{"formula": "quartz-type germanium dioxide", "case": "N_O-N_O associate, charge +1, spin 1/2, about C1 symmetry, nucleus: Ge with 3 O at 1.71 to 1.74 Å and 1 N at 1.92 Å, 2.72 Å from the atom with the most spin", "xc": "HSE06", "remark": "the isotropic part lacks core polarization", "principal HFCC A(⁷³Ge), smallest in magnitude [MHz]": 6.63, "⁷³Ge hyperfine principal value A2 (ordered by magnitude) [MHz]": 7.14, "largest-magnitude principal value of the ⁷³Ge hyperfine tensor [MHz]": 8.04}